Simulation summary

xifengite (Fe$_{5}$Si$_{3}$) by r2SCAN meta-GGA => magnetic moment per atom 1.1 μB/atom; vs expt.: saturation moment per atom 0.606 μB (D8_8 (Mn5Si3 type), 0 K)
BaNbMnBi2 in I-4m2 by DFT (PBE) => magnetic moment per atom 0.4 μB/atom
LuYFe$_{4}$ in F$\bar{4}$3m, cubic by r2SCAN+rVV10 => magnetic moment per atom 1.2 μB/atom
LiMg$_{2}$Mn$_{3}$O$_{8}$ in R3m, rhombohedral, at 15 GPa by DFT-LDA => magnetic moment per atom 0.6 μB/atom
NaLaVO4 in I4mm by vdW-DF-C09 => magnetic moment per atom 0.1 μB/atom
Cd$_{3}$Cr$_{4}$O$_{6}$F$_{6}$ in I$\bar{4}$3m, cubic by r2SCAN meta-GGA => magnetic moment per atom 0.6 μB/atom
TaWCo$_{6}$ in P4/mmm, tetragonal, on the lattice of TaWRu6 by DFT-LDA => magnetic moment per atom 0.3 μB/atom
Ca$_{2}$NiIn$_{2}$O$_{6}$ in I4/mmm, tetragonal by r2SCAN meta-GGA => magnetic moment per atom 0.1 μB/atom